1. (101)-oriented BaYCo₄P₄ surface (P4/mmm, tetragonal), 10.6 Å film: PBEsol work function 4.5 eV
2. (010)-oriented La₂Mn₂CGe₂ surface (C2/m, monoclinic), 10.2 Å film: HSE06 magnetic moment 1.0 μB per atom
3. Mg₂ZnCdTeSe₃ (Cm, monoclinic): WC calculated band gap 1.0 eV
4. Cd3Zn3SeTe5 (P3m1), neutral Te-on-Zn antisite (next to 1 Se and 3 Te), 36-atom cell, from the pure elements: r2SCAN formation energy 2.7 eV
5. CuAl₆ (I4/mmm, tetragonal), Co_{Cu}, 1 in 5: r2SCAN density of states within about 0.4 eV of the Fermi level 0.321 states/eV per atom
6. (110)-oriented Hf₃MoRu₂ surface (P4/mmm, tetragonal), 4.5 Å film: r2SCAN+SOC density of states within about 0.2 eV of the Fermi level 0.791 states/eV per atom
7. MgRh₂NiC (P4/mmm, tetragonal), Ru_{Rh}, 1 in 12: r2SCAN lattice constant a 4.044 Å, lattice constant c 3.764 Å, mean distance from the doped site to its 2 nearest neighbours 2.005 Å, change in volume per atom 0.023 %
8. In2SeS (P2/m), I substituting for S, 1 in 8: rVV10 calculated gap between filled and empty levels 0.000 eV
9. Mn₂AuC (P6₃/mmc, hexagonal), neutral Nᵢ, 32-atom cell: r2SCAN+rVV10 density of states within about 0.4 eV of the Fermi level 0.360 states/eV per atom, spin polarisation near the Fermi level -35.38 %, net spin moment of the cell 42.43 μB, largest spin moment on one atom 2.838 μB
10. (100)-oriented LaPdMnGe₂ surface (I4̄m2, tetragonal), 4.2 Å film: PBEsol mean distance to the nearest neighbour 2.554 Å, distance between the film's outermost nuclei 3.223 Å, shortest distance between two atoms 2.456 Å
11. MgZn₂P₂, (112̄0) slab, about 8 Å thick (on the ordered crystal's own axes): optB88-vdW ionization energy 4.7 eV
12. Nb3WMo2 (Cm), (010) surface, 4.8 Å film: r2SCAN work function 3.7 eV
13. CoTeO3 (Pnma): HISS (remark: not the ground state) largest spin moment on one atom 2.732 μB
14. MgNi4Ga3 (R-3m), (10-10) surface, 3.6 Å film: r2SCAN surface energy 1.6 J/m²
15. (112̄0)-oriented BaRhPd₂Ga₄ surface (R3̄m, rhombohedral), 6.4 Å film: r2SCAN density of states within about 0.2 eV of the Fermi level 0.510 states/eV per atom
16. Ca₂Ir₂In (P4/mbm, tetragonal): PET-OMAD-S (machine-learned potential) (remark: without LO-TO splitting) highest zone-center phonon 256 cm⁻¹
17. Ta₃CN₂ (P6̄m2, hexagonal), Si_{C}, 1 in 8: PBEsol substitution energy 3.6 eV
18. La₃RuTe (C2/m, monoclinic): N12 density of states within about 0.2 eV of the Fermi level 0.741 states/eV per atom
19. NbAu₂ (P6/mmm, hexagonal), Fe_{Au}, 1 in 18: PBEsol substitution energy 0.7 eV
20. Sr₄SnSiO₈ (F222, orthorhombic): AM05 electron effective mass 0.45 electron masses
21. Ca₆Sc₂N₂BiSb₃ (C2, monoclinic): PET-OMat-S (machine-learned potential) formation energy -1.1 eV per atom
22. Hf₂VCN₂ (P3m1, trigonal), Zr_{Hf} (next to 6 N), 1 in 8: BEEF-vdW (remark: doubtful: the cells may differ in a second way, such as a distortion that only some of them made, so their differences needn't come from the stated change) density of states within about 0.4 eV of the Fermi level 0.386 states/eV per atom
23. ZrNi₃Ge₂Si₂ (Pm, monoclinic), neutral V_{Ge} (10-fold site), 32-atom cell, from the pure elements: PBEsol formation energy 0.7 eV
24. (101̄0)-oriented Rh₂Pd₇ surface (P3̄1m, trigonal), 12.3 Å film: HSE06 work function 4.7 eV
25. Hf2Co12Si7 (P-6), neutral Co vacancy (9-fold site), 42-atom cell: PBEsol (remark: doubtful: the moment doesn't fit the electron count, so bands are partly filled on this k-mesh) calculated gap between filled and empty levels 0.000 eV
26. Ba₃SiI₂ (Fddd, orthorhombic), Sn_{Si}, 1 in 4: r2SCAN+rVV10 calculated widest gap near the Fermi level 0.293 eV, calculated gap between filled and empty levels 0.293 eV
27. In₂Ga₂Se₃Te, neutral V_{Ga} (next to 1 In, 1 Se and 2 Te) in a sheet, 32-atom cell: r2SCAN height between the outermost atoms 5.303 Å, mean outward shift of the defect site's first shell of neighbours -0.574 Å, largest shift of a host atom 1.138 Å
28. MgCd2Te3 (P21), neutral Cd vacancy (site 1 of 2), 24-atom cell: r2SCAN (remark: doubtful: the moment doesn't fit the electron count, so bands are partly filled on this k-mesh) net spin moment of the cell 1.576 μB, largest spin moment on one atom 0.251 μB
29. Si₁₁C (P4̄m2, tetragonal), neutral V_{Si} (site 5 of 6), 48-atom cell: BEEF-vdW density of states within about 0.4 eV of the Fermi level 0.127 states/eV per atom
30. MgHfZrAg (P4mm, tetragonal): PBEsol bulk modulus 83 GPa
31. Ga₃AlN₂P₂ (P1, triclinic), neutral V_{P} (site 4 of 4), 32-atom cell: HSE06 calculated gap between filled and empty levels 0.000 eV
32. Rh₂AgZn₃ (Cmmm, orthorhombic), neutral V_{Ag}, 24-atom cell, from the pure elements: PET-OMAD-S (machine-learned potential) formation energy 0.6 eV